Computed values

HSE06 predicts that O interstitial defect near the interface between SiO₂ and the underlying Si₃N₄ (located 5.8 Å inside the amorphous SiO₂ layer from interface 1, coordinated by 1 O + 1 Si at charge 0 and by 2 Si at charge -2) (remark: one site in one model) has a total spin magnetic moment (q = 0) of 0.00 Bohr magnetons, a d_min of the O atom (bond to O, q = 0) of 1.454 Å and an IAO charge of the O atom, charge state 0 of -0.49 e.

LAK on r2SCAN geometries predicts that an O atom (of a hydroxyl; neighbours Zn at 2.23 Å (which has 5 O), Ga at 2.32 Å (5 O), In at 2.39 Å (6 O), In at 2.45 Å (6 O); H at 0.971 Å; 0.97 Å from the defect) at an O vacancy holding two H (charge +2; as one H on metal and a hydroxyl; the missing O was bonded to 1 In and 2 Ga; nearest metals Ga at 1.9 Å, In at 2.1 Å, Ga at 2.5 Å, In at 3.1 Å and Ga at 3.5 Å) in amorphous indium gallium zinc oxide with an atomic ratio of In:Ga:Zn = 2:3:1 (remark: such values missed their lab check; a learned potential made the glass) has an electric quadrupole coupling constant C_Q of the O-17 nucleus of -6.82 MHz and an electric-field-gradient (EFG) asymmetry η of 0.27.

LDA predicts that rock-salt MgO with 2 Sc for Mg and 2 N for O in 16 formula units (lowest arrangement found, stress-free, space group Fmmm, pseudocubic axes a ≤ b ≤ c) (remark: the same calculation in r2SCAN+rVV10 missed its lab check) has a soft-mode wavenumber along a of 389 cm-1, an ω_soft (E ∥ b) of 346 cm-1, a frequency of the c-polarised soft phonon of 346 cm-1, a relative contribution of the soft mode to the lattice dielectric constant along a of 0.48, a soft-mode dielectric strength normalised to the sum over all polar phonons (E ∥ b) of 0.11 and a soft-mode dielectric strength normalised to the sum over all polar phonons (E ∥ c) of 0.11.

r2SCAN ΔSCF on HSE06 geometries predicts that a Ge atom (bonded to 2 Si at 2.42 to 2.47 Å and 1 Ge at 2.45 Å; 2.1 Å from the defect's centre; 6.4 Å into the Si0.5Ge0.5 from the interface) at a Ge vacancy (charge -1; spin moment 1 μB; 7.8 Å into the Si0.5Ge0.5 from the interface) in a stack of pseudomorphic Si₀.₅Ge₀.₅/Si(001) (remark: atoms' shifts narrowly missed their lab check; one small model of the interface; the mean of any spin-split line) has a Ge 2p CLS vs. the same atom with the defect absent of -0.82 eV.

r2SCAN ΔSCF on r2SCAN+rVV10 geometries predicts that a C atom (in CH2; bonded to 2 H, and to F and Al of the surface) of reacted CH2 (turned into CH2F (with F from the slab, on Al)) on F-terminated α-Al₂O₃(0001) with a bridging F coverage of 15.3 nm⁻² (areal coverage of 0.73 per square nanometer) (remark: its lab check passed, but had no case like this; other products may be lower) has a C 1s binding energy (referenced to the vacuum level of the adsorbate-free surface, calibrated to one measured line) of 291.79 eV.

binary-encounter-Bethe (BEB) theory on G0W0 levels//ωB97X-D3(BJ) predicts that gaseous EtPO3H2 (name: ethylphosphonic acid) (remark: not checked against measurements) has a Maxwellian-averaged ionization rate coefficient at an electron temperature of 2 eV of 1.5e-16 m³/s, a Maxwellian-averaged ionization rate coefficient at an electron temperature of 3 eV of 1.6e-15 m³/s, a Maxwellian-averaged ionization rate coefficient at an electron temperature of 5 eV of 1.3e-14 m³/s and a Maxwellian-averaged ionization rate coefficient at an electron temperature of 10 eV of 8.1e-14 m³/s.

r2SCAN gives an O atom (bonded to 1 In, 1 Ga and 1 Zn; 3.21 Å from the defect) at an O vacancy with one H 3.4 Å away (charge -1; as H on metal; the missing O was bonded to 3 In and 1 Ga; the metals nearest to the vacant site are Ga at 1.5 Å, Zn at 1.9 Å, Ga at 2.2 Å, Zn at 3.2 Å and Ga at 3.3 Å) in amorphous InGaZnO4 (remark: not checked against measurements; a learned potential made the glass; metals trap two of the electrons, and in HSE06 such forms are almost never as stable as charge +1; without the cell's charged background, about 0.2 eV higher per unit of positive charge; with the core hole its sign may differ) an initial-state O 1s core-level shift (CLS) from the mean O binding energy in the defect-free film of -0.07 eV and an initial-state contribution to the O 1s binding energy shift, referenced to the same atom with no defect present of -0.11 eV.

r2SCAN predicts that a Ga atom (bonded to 4 O; 3.84 Å from the defect) at an O vacancy (charge +2; the missing O was bonded to 4 In; nearest metals In at 2.3 Å, In at 2.4 Å, In at 2.5 Å, In at 2.6 Å and Ga at 3.5 Å) in amorphous indium gallium zinc oxide with an atomic ratio of In:Ga:Zn = 3:1:2 (remark: such values missed their lab check; a learned potential made the glass) has a NQCC C_Q for Ga-71 of 16.6 MHz and an electric-field-gradient (EFG) asymmetry η of 0.27.

harmonic transition-state theory on rev-vdW-DF2 predicts that the elementary step CH₃CO* → CH₂CO* + H* at the Al/Ru-terminated (110) surface of RuAl (remark: this method missed its lab check on barriers) has a log10 of the forward rate constant in s⁻¹ at 200 °C of 8.6, a log10 of the forward rate constant in s⁻¹ at 300 °C of 9.4, a log10 of the forward rate constant in s⁻¹ at 400 °C of 9.9 and a log10 of the backward rate constant in site⁻¹ s⁻¹ at 300 °C and unit coverages of 8.7.

HISS predicts that a C(O) center in ferroelectric orthorhombic HfO₂ (4-fold Hf-coordinated O site, mean distance 2.18 Å, total magnetic moment 0 μB for q = +6 and 1 μB for q = +5, metastable configuration for q = +6) (remark: it has rearranged away from the named sites; one charge is never the lowest (negative U); an unsure charge correction; a lower structure may be missing) has a configuration coordinate displacement ΔQ for the +6/+5 transition of 3.12 amu^½ Å and a max. atomic displacement, +6/+5 of 0.28 Å.

LAK with a full core hole on r2SCAN geometries predicts that an O atom (neighbours Ga at 1.81 Å (which has 4 O), Ga at 1.85 Å (4 O), Zn at 1.98 Å (4 O)) in amorphous In-Ga-Zn oxide (In:Ga:Zn = 1:2:1) (defect-free, quenched sample 5, rearranged to a lower form, 1 eV broadening, energy scale calibrated to ZnO's measured peak) (remark: such values missed their lab check; a learned potential made the glass) has a X-ray absorption onset E_onset at the O K edge (0.25 Mb criterion) of 532.39 eV, an O K-edge absorption centroid position in the 528–548 eV window of 539.00 eV, an O K-edge XANES peak energy (peak 1 of 3) of 534.9 eV, an energy of the 2nd of 3 maxima in the oxygen K-edge X-ray absorption spectrum of 537.4 eV and an O K-edge XAS peak energy E_peak (3rd of 3) of 543.6 eV.

r2SCAN predicts that selenium on the arsenic sublattice at the As-core 90° Shockley partial dislocation in AsGa (F4̄3m) (Burgers vector 1/6⟨112⟩, line along ⟨110⟩, glide plane (111), core structure: glide set, with the double-period reconstruction, one defect per 16.0 Å of line) has a distance between selenium and its closest atom in the bulk, charge +1 of 2.56 Å and a Lowdin charge of Se, bulk defect in charge state +1 of 0.00 e.

r2SCAN predicts that an O atom (bonded to 3 Ga; 3.56 Å from the defect) at an O vacancy holding two H (charge +2; as one H on metal and a hydroxyl; the missing O was bonded to 3 Ga; nearest metals Ga at 1.7 Å, Ga at 2.1 Å, Ga at 2.9 Å, Ga at 3.3 Å and Ga at 3.4 Å) in Ga₂O₃ in the amorphous state (remark: such values missed their lab check; a learned potential made the glass) has an electric quadrupole coupling constant C_Q of the O-17 nucleus of -5.36 MHz and an electric-field-gradient (EFG) asymmetry η of 0.83.

transition-state theory on r2SCAN+rVV10 predicts that an isolated Zn adatom at a close-packed step edge of Au(100) (remark: this method missed its lab check on barriers; the prefactor is assumed, and may be tenfold off) has an exchange rate per path for step descent at 25 °C of 39000 s⁻¹, an exchange rate per path for step descent at 100 °C of 1.7e+06 s⁻¹, an exchange rate per path for step descent at 250 °C of 1.2e+08 s⁻¹ and an exchange rate per path for step descent at 400 °C of 1.4e+09 s⁻¹.

PBEsol ΔSCF on r2SCAN+rVV10 geometries predicts that a Ta atom (in a molecule with no bond to the surface; bonded to 4 N) of intact adsorbed Ta(NtBu)(NEt2)3 on β-Si3N4(0001) with 6.0 NH2 and 6.0 NH per nm² (coverage 0.67 per nm²) (remark: not checked against measurements; less sure for a transition metal in a compound) has a core-level Ta 4f7/2 binding-energy shift (relative to Ta bonded to 4 N in gaseous Ta(NtBu)(NEt2)3) of -0.61 eV.

collision-limit rate theory on ωB97M-V//ωB97X-D3(BJ) predicts that the vapor-phase ligand redistribution InCl₃ + Al(N(CH₃)₂)3 → In(N(CH₃)₂)Cl₂ + Al(N(CH₃)₂)2Cl (remark: not checked against measurements; no saddle was found, and the real rate may be far lower; the pair may be trapped as a complex) has a log10 of an upper limit on the reaction probability per collision at 100 °C in the high-pressure limit of -0.1, a log10 of an upper limit on the reaction probability per collision at 200 °C in the high-pressure limit of -0.1, a log10 of an upper limit on the reaction probability per collision at 300 °C in the high-pressure limit of -0.1 and a log10 of an upper limit on the reaction probability per collision at 400 °C in the high-pressure limit of -0.1.

r2SCAN+rVV10 predicts that a free-standing (111) film of 4 cation layers cut from brookite (Pbca) TiO2 (indexed on a 9.2 × 5.4 × 5.1 Å cell, with 4 H2O taken up on each face per 74 Å² cell) (remark: not checked against measurements) has a diagonal component of the surface stress tensor along the 7.47 Å cell edge (tension positive) of 0.09 N/m, a diagonal component of the surface stress tensor perpendicular to the 7.47 Å lattice vector (tension taken as positive) of 0.37 N/m and an unsigned shear surface stress along the cell's 7.47 Å side of 0.07 N/m.

PBEsol predicts that randomly placed Rh atoms on Al sites in Al (Fm-3m) (12.0 per 100 lattice sites) has an electronic density of states at the Fermi energy, N(EF) of 0.36 states/(eV atom).

r2SCAN + transition-state theory gives interstitial H in amorphous In-Ga-Mg oxide (In:Ga:Mg = 1:1:1) (154-atom sample no. 3) (remark: a learned potential made the glass; the activation energy is too high, to judge by measurements on In-Ga-Zn oxides) a log₁₀ Dq (cm² s⁻¹), q = +1, at 100 °C of -21.9, a log₁₀ Dq (cm² s⁻¹), q = +1, at 200 °C of -17.5, a log₁₀ Dq (cm² s⁻¹), q = +1, at 300 °C of -14.6 and a log₁₀ Dq (cm² s⁻¹), q = +1, at 400 °C of -12.6.

r2SCAN+rVV10 predicts that the band of the bend of SiH bonded to three Si (8 modes per cell) at the reacting site before the step Si-H* + RuCp2 → Si-Ru(C5H5)* + CpH on H-passivated Si(100)-2×1 surface made up of H–Si–Si–H dimers (1.2 nm² surface cell) (remark: not checked against measurements) has an absolute IR intensity A per cell (E-field perpendicular to the surface) of 0.9 km/mol.

rev-vdW-DF2//r2SCAN+rVV10 predicts that the reaction O-H* + Ta(NMe2)5 → O-Ta(NMe2)4* + HNMe2 (first ligand exchange) on (1̄11) surface of monoclinic ZrO₂, hydroxylated with 4.5 bridging OH per nm² (cell area 1.33 nm²) (remark: r2SCAN+rVV10 missed its lab check on barriers) has a forward barrier from the adsorbed state of 0.23 eV, an ETS relative to the separated reactants of -0.99 eV and a reverse energy barrier from the product state before desorption of 1.06 eV.

HSE06+D3(BJ) predicts that a Mo vacancy near the interface of amorphous HfO₂ on monolayer MoS₂ (distance 3.0 Å from interface 1 into the MoS₂ monolayer, site bonded to 6 S atoms) (remark: one site in one model; one charge is only metastable; the carrier is trapped on other atoms nearby; not converged with the cell's size; this method missed its lab check) has a trap energy above the valence band of 1L MoS₂, -2/-3 transition of 2.14 eV, a (-2/-3) thermodynamic charge transition level referenced to the conduction-band minimum of monolayer MoS₂, positive downward of -0.02 eV, a (-2/-3) charge transition level above the VBM of amorphous HfO₂ of 2.96 eV and a trap depth below the conduction band of amorphous HfO₂, -2/-3 transition of 2.59 eV.

r2SCAN predicts that the (Zn(Ga) + S(As)) complex in CuAu-I ordered In₀.₅Ga₀.₅As (In and Ga in alternate (001) planes (the real alloy is mostly random), charge 0, atom: S with 1 Ga at 2.45 Å, 1 Zn at 2.58 Å and 2 In at 2.62 Å, part of the defect) has a ground-state partial charge on sulfur from Bader analysis of -0.89 e.

HSE06 ΔSCF on r2SCAN+rVV10 geometries gives a Cl atom (bonded to Ta) of intact adsorbed TaCl5 on pristine AlN(101̄0) (areal coverage of 1.08 per square nanometer) (remark: not checked against measurements; partly dissociated, with a bond stretched by over 18%; at best metastable, as a reacted form is lower) a Cl 2p3/2 CLS relative to gas-phase TaCl₅ (Cl bonded to Ta, averaged over 5 atoms) of -2.77 eV.